## TiO2, Al migration by the interstitial mechanism, rutile, charge +3
CCSD(T) embedded in RPA+ results
remark: this method missed its lab check
migration barrier (along [0 0 1]): 0.31 eV